{"formula": "the reactant complex of the gas-phase ligand exchange PtH3F3 + AlH3 → PtH4F2 + AlH2F", "case": "triplet", "xc": "ωB97X-D3(BJ)", "Al-F distance (bond that the reaction forms) [Å]": 1.75, "Al-F Mayer bond order (bond that the reaction forms)": 0.83}
{"formula": "gas-phase RuO(CH3)2F2···Al(CH3)3 adduct formed prior to ligand exchange to RuO(CH3)3F and Al(CH3)2F", "case": "singlet", "xc": "ωB97X-D3(BJ)", "Al-F distance (bond that the reaction forms) [Å]": 1.93, "Al-F Mayer bond order (bond that the reaction forms)": 0.36}